Computed values

1. CdS (cadmium monosulfide) in R3m: r2SCAN meta-GGA a-axis length 4.161 Å, c-axis length 30.48 Å
2. K2BaBiH in P2/m: r2SCAN meta-GGA a-axis length 5.294 Å, lattice parameter b 5.299 Å, c-axis length 5.781 Å
3. K2SnHfSe4 in P2/m: r2SCAN meta-GGA a-axis length 7.377 Å, lattice parameter b 4.076 Å, c-axis length 7.822 Å
4. ordered In0.375Al0.625P0.75As0.25 in Pm, Hg(In) (site 2 of 3), site fraction 1/6: r2SCAN meta-GGA a-axis length 6.994 Å, lattice parameter b 3.988 Å, c-axis length 13.31 Å, doped-site bond distance d_avg, averaged over the 4 nearest neighbours 2.550 Å, relative change in volume per atom -0.203 %
5. TaRuCoAl in F-43m, Ni substituting for Co, 1 in 8: GGA-PBEsol a-axis length 6.027 Å, doped-site bond distance d_avg, averaged over the 8 nearest neighbours 2.608 Å, relative change in volume per atom 0.144 %
6. Sc5Si3 in P63/mcm, Zr(Sc) (15-fold site), site fraction 1/20: GGA-PBEsol a-axis length 7.834 Å, c-axis length 5.731 Å, doped-site bond distance d_avg, averaged over the 15 nearest neighbours 3.202 Å, relative change in volume per atom -0.277 %
7. VNi14Ge in P4/mmm: r2SCAN meta-GGA (remark: doubtful) a-axis length 4.967 Å, c-axis length 6.976 Å
8. La2Pd4Ge3As in P4mm: r2SCAN meta-GGA a-axis length 4.363 Å, c-axis length 10.23 Å
9. W4CoCuAl10 in Pmmm, Ge(Al) (next to 6 Al, 1 Co, 1 Cu and 4 W), 10% Ge doping: GGA-PBEsol a-axis length 3.726 Å, lattice parameter b 7.534 Å, c-axis length 8.171 Å, doped-site bond distance d_avg, averaged over the 12 nearest neighbours 2.756 Å, relative change in volume per atom -0.140 %
10. K3TaSeTe3 in R3m, Ti(Ta), site fraction 1/4: r2SCAN meta-GGA a-axis length 12.16 Å, c-axis length 7.092 Å, doped-site bond distance d_avg, averaged over the 4 nearest neighbours 2.569 Å, relative change in volume per atom -0.584 %
11. Bi3TaO7 in C2221, W(Ta), site fraction 1/4: r2SCAN meta-GGA a-axis length 7.872 Å, lattice parameter b 10.95 Å, c-axis length 7.629 Å, doped-site bond distance d_avg, averaged over the 6 nearest neighbours 1.977 Å, relative change in volume per atom 0.421 %
12. YCu4Ga6 in P-6m2: r2SCAN meta-GGA a-axis length 7.039 Å, c-axis length 3.965 Å
13. TiAl3-type TaPd3, Fe(Pd) (site 1 of 2), site fraction 1/27: GGA-PBEsol a-axis length 3.865 Å, c-axis length 7.956 Å, doped-site bond distance d_avg, averaged over the 12 nearest neighbours 2.725 Å, relative change in volume per atom -0.505 %
14. SrNi4O8 in R-3m, Rh(Ni) (site 1 of 2), site fraction 1/8: GGA-PBEsol a-axis length 5.706 Å, c-axis length 17.56 Å, doped-site bond distance d_avg, averaged over the 6 nearest neighbours 1.979 Å, relative change in volume per atom 1.870 %
15. SrLaIr2Ge4 in Amm2: r2SCAN meta-GGA a-axis length 4.343 Å, lattice parameter b 4.470 Å, c-axis length 17.36 Å, density 8.884 g/cm^3, average distance from each atom to its closest neighbor 2.648 Å, shortest nearest-neighbor distance 2.396 Å
16. SnI2 in C2/m, S substituting for I (site 2 of 3), 1 in 18: rVV10 a-axis length 14.19 Å, lattice parameter b 4.479 Å, c-axis length 10.83 Å, doped-site bond distance d_avg, averaged over the 2 nearest neighbours 2.583 Å, relative change in volume per atom -3.186 %